Calculated properties

Task: estimate the r²SCAN result for rhombohedral Fe8Al in R-3.
Answer: density 7.41 g/cm³, energy above competing phases 1 meV/atom, cohesive energy 4.64 eV/atom and states at Fermi level 0.49 per eV per atom

Task: estimate the r²SCAN result for tetragonal SrNiSn3 in I4mm.
Answer: density 6.79 g/cm³, energy above competing phases 6 meV/atom, cohesive energy 3.65 eV/atom and states at Fermi level 0.35 per eV per atom

Q: What does r²SCAN give for HoRhIn in P-62m?
A: The density is 10.20 g/cm³, the energy above competing phases is 7 meV/atom and the states at Fermi level is 0.58 per eV per atom.

Q: What does r²SCAN give for tetragonal Al2GeS in I-42d?
A: The density is 3.02 g/cm³, the energy above competing phases is 41 meV/atom and the cohesive energy is 4.01 eV/atom.

Q: What does r2SCAN+rVV10 give for α-Sn in Fd-3m (ISPIN = 1)?
A: The density is 5.66 g/cm³, the cohesive energy is 3.47 eV/atom and the states at Fermi level is 0.013 per eV per atom.
Experimentally, Sn (gray tin, Fd-3m) has a cohesive energy of 72.2 kcal/mol (atomization energy). Experimentally, Sn (grey, cubic, Fd-3m) has a density of 5.8 g/cm³ (298 K).

Task: estimate the HSEsol result for monoclinic RhBe16Sn7Ge8As32 in P2.
Answer: density 5.21 g/cm³ and energy above competing phases 53 meV/atom

Task: estimate the HSE06 result for orthorhombic NdCrO3 in Pnma.
Answer: density 7.08 g/cm³ and energy above competing phases -99 meV/atom
Experiment gives it a density of 7.088 g/cm³ (perovskite, from unit-cell volume).

Task: estimate the r²SCAN result for tetragonal Ba4Hf3O10 in I4/mmm.
Answer: density 7.86 g/cm³, energy above competing phases 0 meV/atom and cohesive energy 6.83 eV/atom

Task: estimate the r²SCAN result for trigonal Nb5Sn in P-3m1.
Answer: density 8.74 g/cm³, energy above competing phases 38 meV/atom, cohesive energy 6.02 eV/atom and states at Fermi level 0.88 per eV per atom

Task: estimate the r2SCAN+rVV10 result for BaAg2GeS4 in I222 (no spin).
Answer: density 4.93 g/cm³ and cohesive energy 4.05 eV/atom
Experimentally, BaAg2GeS4 (tetragonal, I-42m) has a density of 4.898 g/cm³ (calculated from X-ray cell).

Task: estimate the r2SCAN+rVV10 result for KNa2GdBr6 in R3.
Answer: density 3.70 g/cm³, energy above competing phases 33 meV/atom and cohesive energy 3.59 eV/atom

Task: estimate the r2SCAN+rVV10 result for BiSe2 in C2/m.
Answer: density 7.30 g/cm³, energy above competing phases 15 meV/atom and cohesive energy 3.00 eV/atom

Task: estimate the r²SCAN result for rhombohedral Sc4Pt3Ga in R-3m.
Answer: density 9.62 g/cm³, energy above competing phases 28 meV/atom, cohesive energy 5.65 eV/atom and states at Fermi level 0.52 per eV per atom

Q: What does r²SCAN give for orthorhombic Y3Au in Pnma?
A: The density is 6.62 g/cm³, the energy above competing phases is 23 meV/atom, the cohesive energy is 4.45 eV/atom and the states at Fermi level is 0.95 per eV per atom.

Task: estimate the r2SCAN+rVV10 result for tetragonal La4Sb3O4 in I4/mmm.
Answer: density 6.37 g/cm³, energy above competing phases 16 meV/atom, cohesive energy 6.05 eV/atom and states at Fermi level 0.19 per eV per atom

Q: What does r²SCAN give for orthorhombic Mg3WN4 in Pmn21?
A: The density is 5.07 g/cm³, the energy above competing phases is -149 meV/atom and the cohesive energy is 5.11 eV/atom.